{"compound": "α-cristobalite SiO2(101) slab terminated by 2.4 Me3SiO and 2.4 OH groups per nm² of surface", "system": "O atom (in a molecule with no bond to the surface; bonded to H and C; accepting an H bond from O, donating an H bond to O) of intact adsorbed iPrOH, surface coverage 0.61 nm⁻²", "method": "r2SCAN ΔSCF on r2SCAN+rVV10 geometries", "remark": "its lab check passed, but had no case like this; one of several forms of this termination", "binding energy Eb of the oxygen 1s level with respect to the vacuum level of the surface without adsorbates (calibrated to one measured line) [eV]": 537.47, "O 1s binding energy shift relative to the substrate peak [eV]": 0.20, "O 1s initial-state shift vs. the substrate line [eV]": 0.08, "O 1s core-level shift from the substrate line (final-state part only) [eV]": 0.12}
{"compound": "HfO2(001) (monoclinic, aminated, 3.8 bridging NH2 + 3.8 bridging OH per nm²)", "system": "O atom (in ClMoO2; bonded to Mo, and to Hf of the surface) of the adsorbed product of the step N-H* + MoO2Cl2 → N-MoO2Cl* + HCl, surface coverage 0.95 nm⁻²", "method": "r2SCAN ΔSCF on r2SCAN+rVV10 geometries", "remark": "its lab check passed, but had no case like this; the surface is metastable, as it has a lower form; the product may have lower forms", "binding energy Eb of the oxygen 1s level with respect to the vacuum level of the surface without adsorbates (calibrated to one measured line) [eV]": 534.76, "O 1s binding energy shift relative to the substrate peak [eV]": 0.05, "O 1s initial-state shift vs. the substrate line [eV]": 0.42, "O 1s core-level shift from the substrate line (final-state part only) [eV]": -0.37}